Calculated properties

Ru(chd)(CO)$_{3}$/O$_{2}$ thermal ALD process for Ru on Ru(10$\bar{1}$5), doses: 10 Pa for 2 s then 100 Pa for 10 s, with 5 s purges, chd: 1,3-cyclohexadiene by a mean-field microkinetic model on optB88-vdW//rev-vdW-DF2 (worse than guessing on published processes) (remark: this model missed its lab check; every site acts as a step edge in the model; the precursor already loosens a ligand as it lands; the model has no sink for the precursor's carbon, so any that stays limits growth; saturation is unsure, as dense layers rebuild the surface; unlimited, CVD-like growth from an endless supply of gas, with solid C favoured) → net Ru growth per cycle at 200 °C 250 atoms/nm², net Ru growth per cycle at 300 °C 1900 atoms/nm², net Ru growth per cycle at 400 °C 9000 atoms/nm²
thermal ALD of RuAl on Al-terminated RuAl(100) from RuCp2, then Al(CH3CH(CH2)CH3)3, doses: 10 Pa for 2 s then 100 Pa for 10 s, with 5 s purges by a mean-field microkinetic model on rev-vdW-DF2 (worse than guessing on published processes) (remark: this model missed its lab check; the model has no sink for the precursor's carbon, so any that stays limits growth; the cycles deposit an excess of the co-reactant's metal; the co-reactant alone keeps depositing its own metal) → net Ru growth per cycle at 400 °C 0.10 atoms/nm²